| Formula | Symmetry | Case | Method | Remark | Result |
|---|---|---|---|---|---|
| monoclinic tungsten trioxide | P2<sub>1</sub>/c | F atom occupying an O lattice site (F<sub>O</sub>), 4e site at (0.02, 0.24, 0.74), most favorable growth conditions for the defect | r2SCAN with HSE06 band edges | further charges may be stable | formation energy with Fermi level at valence band top (charge 0) -0.06 eV |
| TlAlGeS<sub>3</sub> | P2<sub>1</sub>/m | Mn atom occupying a Ge lattice site (Mn<sub>Ge</sub>), Δμ at the growth limit of lowest defect ΔH<sub>f</sub> | r2SCAN with HSE06 band edges | further charges may be stable | formation energy with Fermi level at valence band top (charge +2) 1.52 eV; formation energy with Fermi level at valence band top (charge 0) 0.62 eV; formation energy with Fermi level at valence band top (charge -1) 1.43 eV |
| Fr<sub>2</sub>ZrW<sub>3</sub>O<sub>12</sub> | C2 | Zr antisite on the W site (Zr<sub>W</sub>), Wyckoff position 4c at (0.25, 0.73, 0.98), growth conditions giving the defect its lowest formation energy | r2SCAN with HSE06 band edges | - | formation energy with Fermi level at valence band top (charge -1) 4.90 eV; formation energy with Fermi level at valence band top (charge -2) 6.04 eV |
| cubic barium fluoride | Fm-3m | Na atom occupying a Ba lattice site (Na<sub>Ba</sub>), Δμ at the growth limit of lowest defect ΔH<sub>f</sub> | r2SCAN with HSE06 band edges | further charges may be stable | formation energy with Fermi level at valence band top (charge 0) 0.99 eV |
| RbAlSiO<sub>4</sub> | Pna2<sub>1</sub> | Ti atom occupying an Al lattice site (Ti<sub>Al</sub>), Δμ at the growth limit of lowest defect ΔH<sub>f</sub> | r2SCAN with HSE06 band edges | - | formation energy with Fermi level at valence band top (charge 0) 0.75 eV |
| ordered GaSb<sub>0.75</sub>As<sub>0.25</sub> | I-42m | Sb interstitial (Sb<sub>i</sub>), Δμ at the growth limit of lowest defect ΔH<sub>f</sub> | r2SCAN+rVV10 with HSE06 band edges | - | formation energy with Fermi level at valence band top (charge +1) 2.58 eV; formation energy with Fermi level at valence band top (charge 0) 3.37 eV; formation energy with Fermi level at valence band top (charge -1) 3.46 eV |
| ScAl7N8 | Cm | Mg on Sc's site, in the growth that favours it most | r2SCAN with HSE06 band edges | further charges may be stable | formation energy with Fermi level at valence band top (charge 0) 0.90 eV |
| Ba<sub>2</sub>ZnN<sub>2</sub> | I4/mmm | H interstitial (H<sub>i</sub>), Δμ at the growth limit of lowest defect ΔH<sub>f</sub> | r2SCAN with HSE06 band edges | - | formation energy with Fermi level at valence band top (charge +1) -0.50 eV |
| rhombohedral lanthanum oxyfluoride | - | S atom occupying a F lattice site (S<sub>F</sub>), Δμ at the growth limit of lowest defect ΔH<sub>f</sub> | r2SCAN with HSE06 band edges | further charges may be stable | formation energy with Fermi level at valence band top (charge +2) -0.30 eV; formation energy with Fermi level at valence band top (charge -1) 4.86 eV |
| MoSeS | P-6m2 | Mn on Mo's site, site 1d at 1/3 2/3 0.5, in the growth that favours it most | r2SCAN+rVV10 with HSE06 band edges | - | formation energy with Fermi level at valence band top (charge +1) 1.10 eV |
| PZT 50/50 | R3m | Fe atom occupying a Ti lattice site (Fe<sub>Ti</sub>), Δμ at the growth limit of lowest defect ΔH<sub>f</sub> | r2SCAN with HSE06 band edges | further charges may be stable | formation energy with Fermi level at valence band top (charge +1) -0.07 eV |
| tricalcium aluminate | I4/mmm | Fe atom occupying an Al lattice site (Fe<sub>Al</sub>), Δμ at the growth limit of lowest defect ΔH<sub>f</sub> | r2SCAN with HSE06 band edges | - | formation energy with Fermi level at valence band top (charge +1) -0.94 eV; formation energy with Fermi level at valence band top (charge 0) 0.17 eV |